Computed values

amorphous InGaZnO4 with a low mass density of 5.24 g cm⁻³, O atom (bonded to 2 In and 2 Zn; 3.43 Å from the defect) at interstitial H (charge +1; as a hydroxyl; nearest metals Zn at 2.5 Å, Zn at 2.6 Å, Zn at 2.6 Å, In at 2.7 Å and In at 3.2 Å) | r2SCAN (remark: such values missed their lab check; a learned potential made the glass; includes a lasting rearrangement of the glass) | ¹⁷O quadrupolar coupling constant C_Q 1.30 MHz | asymmetry ηQ of the quadrupole coupling tensor 0.32